DFT (PBE) gives MnCoPdNi (space group #47) ((100) biaxial strain, ε = -2%) a cell parameter a of 3.783 Å, a lattice constant b of 3.641 Å, a length of lattice vector c of 3.643 Å, a theoretical density of 9.234 g/cc, a nearest-neighbor distance averaged over all atoms of 2.575 Å and a shortest Mn–neighbor distance in the first coordination shell of 2.575 Å.
DFT (PBE) gives GaAlSb2 (space group #115) (uniaxially strained by +1% along [110]) a cell parameter a of 4.417 Å, a length of lattice vector c of 6.191 Å, a theoretical density of 4.678 g/cc, a nearest-neighbor distance averaged over all atoms of 2.697 Å, a shortest Ga–neighbor distance in the first coordination shell of 2.697 Å and a longest Ga bond length in the first coordination shell of 2.697 Å.
DFT (PBE) gives Zn2SeTe (space group #156) a cell parameter a of 4.208 Å, a length of lattice vector c of 6.911 Å, a theoretical density of 5.285 g/cc and a nearest-neighbor distance averaged over all atoms of 2.533 Å.
DFT (PBE) predicts that Y4MgZnSe8 (space group #216) (external pressure of 1 GPa) has a cell parameter a of 11.54 Å, a theoretical density of 4.660 g/cc, a nearest-neighbor distance averaged over all atoms of 2.635 Å, a shortest Mg–neighbor distance in the first coordination shell of 2.581 Å, a longest Mg bond length in the first coordination shell of 2.581 Å and a relative volume variation of -1.793 %.
rev-vdW-DF2 predicts that PtMoS4 (space group #10) (external pressure of 1 GPa) has a cell parameter a of 5.146 Å, a lattice constant b of 3.393 Å, a length of lattice vector c of 6.232 Å, a theoretical density of 6.399 g/cc, a nearest-neighbor distance averaged over all atoms of 2.411 Å and a shortest Mo–neighbor distance in the first coordination shell of 2.402 Å.
DFT-LDA predicts that GeSi2N4 (space group #11) has a cell parameter a of 7.701 Å, a lattice constant b of 2.950 Å, a length of lattice vector c of 7.732 Å, a theoretical density of 4.021 g/cc, a nearest-neighbor distance averaged over all atoms of 1.740 Å and a lattice parameter β (conventional cell) of 119.6 degrees.
DFT (PBE) predicts that In8N7As (space group Cm) (+2% biaxial strain in the (100) plane) has a cell parameter a of 24.54 Å, a lattice constant b of 3.701 Å, a length of lattice vector c of 6.531 Å, a theoretical density of 6.336 g/cc, a nearest-neighbor distance averaged over all atoms of 2.223 Å and a shortest As–neighbor distance in the first coordination shell of 2.543 Å.
DFT (PBE) gives Cd3Zn3S4Se2 (space group #156) ((0001) biaxial strain, ε = -1%) a cell parameter a of 4.033 Å, a length of lattice vector c of 20.35 Å, a theoretical density of 4.747 g/cc, a nearest-neighbor distance averaged over all atoms of 2.446 Å, a shortest Zn–neighbor distance in the first coordination shell of 2.346 Å and a longest Zn bond length in the first coordination shell of 2.482 Å.
DFT (PBEsol) predicts that MgZn2O3 (space group #44) (uniaxially strained by +1.2% along [001]) has a cell parameter a of 3.222 Å, a lattice constant b of 9.626 Å, a length of lattice vector c of 4.590 Å, a theoretical density of 4.737 g/cc, a nearest-neighbor distance averaged over all atoms of 1.970 Å and a shortest O–neighbor distance in the first coordination shell of 1.963 Å.
rev-vdW-DF2 gives AlB5N6 (space group #38) a cell parameter a of 6.607 Å, a lattice constant b of 2.593 Å, a length of lattice vector c of 13.76 Å, a theoretical density of 2.325 g/cc, a nearest-neighbor distance averaged over all atoms of 1.476 Å and a shortest N–neighbor distance in the first coordination shell of 1.378 Å.
PBE+D3(BJ) gives MoSSe (space group P-3m1) a cell parameter a of 3.211 Å, a length of lattice vector c of 12.40 Å, a theoretical density of 6.205 g/cc and a nearest-neighbor distance averaged over all atoms of 2.444 Å.
rev-vdW-DF2 gives Sn2Si3C4Ge (space group #156) ((0001) biaxial strain, ε = -2.25%) a cell parameter a of 3.097 Å, a length of lattice vector c of 16.86 Å, a theoretical density of 5.245 g/cc, a nearest-neighbor distance averaged over all atoms of 2.027 Å, a shortest Si–neighbor distance in the first coordination shell of 1.854 Å and a longest Si bond length in the first coordination shell of 1.916 Å.
DFT (PBEsol) predicts that YMn3Nb3Ge6 (space group #183) has a cell parameter a of 5.381 Å, a length of lattice vector c of 8.339 Å, a theoretical density of 7.688 g/cc, a nearest-neighbor distance averaged over all atoms of 2.560 Å, a shortest Nb–neighbor distance in the first coordination shell of 2.691 Å and a longest Nb bond length in the first coordination shell of 2.798 Å.
DFT (PBE) predicts that indium gallium zinc oxide (space group #160) ((0001) biaxial strain, ε = -1%) has a cell parameter a of 3.327 Å, a length of lattice vector c of 26.39 Å, a theoretical density of 6.181 g/cc, a nearest-neighbor distance averaged over all atoms of 2.007 Å, a shortest In–neighbor distance in the first coordination shell of 2.211 Å and a longest In bond length in the first coordination shell of 2.212 Å. When InGaZnO4 (R-3m) is measured, the density is 6.1 g/cm³ (single crystal, epitaxial film, X-ray reflectivity).
DFT (PBEsol) predicts that zirconium orthogermanate (space group #65) (external pressure of 6 GPa) has a cell parameter a of 6.475 Å, a lattice constant b of 6.609 Å, a length of lattice vector c of 3.041 Å, a theoretical density of 5.813 g/cc, a nearest-neighbor distance averaged over all atoms of 1.924 Å and a shortest Zr–neighbor distance in the first coordination shell of 2.047 Å.
DFT (PBEsol) gives Al2Ga2P3As (space group #6) (uniaxially strained by -1.6% along [100]) a cell parameter a of 6.292 Å, a lattice constant b of 3.898 Å, a length of lattice vector c of 6.746 Å, a theoretical density of 3.626 g/cc, a nearest-neighbor distance averaged over all atoms of 2.362 Å and a shortest Ga–neighbor distance in the first coordination shell of 2.350 Å.
DFT (PBE) predicts that titanium orthosilicate (space group #65) (uniaxially strained by -1.5% along [100]) has a cell parameter a of 6.201 Å, a lattice constant b of 6.353 Å, a length of lattice vector c of 2.823 Å, a theoretical density of 4.179 g/cc, a nearest-neighbor distance averaged over all atoms of 1.828 Å and a shortest Ti–neighbor distance in the first coordination shell of 1.922 Å.
PBE+U gives Na4TiCrO6 (space group C2/c) a cell parameter a of 5.326 Å, a lattice constant b of 9.301 Å, a length of lattice vector c of 11.04 Å and a lattice parameter β (conventional cell) of 100.1 degrees.
PBE+D3(BJ) gives hexagonal Sb2Te (space group P-3m1) (-0.5% biaxial strain in the (0001) plane) a cell parameter a of 4.285 Å, a length of lattice vector c of 17.30 Å, a theoretical density of 6.719 g/cc, a nearest-neighbor distance averaged over all atoms of 2.987 Å, a shortest Te–neighbor distance in the first coordination shell of 3.010 Å and a longest Te bond length in the first coordination shell of 3.397 Å. As measured, unstrained Sb2Te (P-3m1) has a = 4.25, c = 17.58 Å.
PBE+D3(BJ) gives AlBiO3 (space group R-3) (+1.2% biaxial strain in the (0001) plane) a cell parameter a of 5.095 Å, a length of lattice vector c of 18.61 Å, a theoretical density of 6.760 g/cc, a nearest-neighbor distance averaged over all atoms of 1.959 Å, a shortest Bi–neighbor distance in the first coordination shell of 2.113 Å and a longest Bi bond length in the first coordination shell of 2.113 Å. In the lab, unstrained AlBiO3 (perovskite, R3c) shows a density of 8.201 g/cm³ (from unit-cell volume).
DFT (PBE) predicts that lithium metatantalate (space group #127) has a cell parameter a of 5.424 Å, a length of lattice vector c of 3.944 Å, a theoretical density of 6.750 g/cc and a nearest-neighbor distance averaged over all atoms of 2.067 Å. Experimentally, LiTaO3 (R3c) has a density of 7.43 g/cm³.
DFT (PBE) predicts that PdAg4Cd2In (space group #166) (external pressure of 3 GPa) has a cell parameter a of 4.675 Å, a length of lattice vector c of 23.19 Å, a theoretical density of 9.961 g/cc, a nearest-neighbor distance averaged over all atoms of 2.826 Å, a shortest Ag–neighbor distance in the first coordination shell of 2.784 Å and a longest Ag bond length in the first coordination shell of 3.361 Å.
DFT (PBEsol) gives Zr4Al2CN (space group #164) ((0001) biaxial strain, ε = -1.2%) a cell parameter a of 3.225 Å, a length of lattice vector c of 14.49 Å, a theoretical density of 5.660 g/cc, a nearest-neighbor distance averaged over all atoms of 2.436 Å, a shortest Zr–neighbor distance in the first coordination shell of 2.246 Å and a longest Zr bond length in the first coordination shell of 2.259 Å.
DFT (PBE) predicts that HfTa2Si6 (space group #21) ((010) biaxial strain, ε = +0.8%) has a cell parameter a of 4.907 Å, a lattice constant b of 8.351 Å, a length of lattice vector c of 6.731 Å, a theoretical density of 8.535 g/cc, a nearest-neighbor distance averaged over all atoms of 2.615 Å and a shortest Si–neighbor distance in the first coordination shell of 2.590 Å.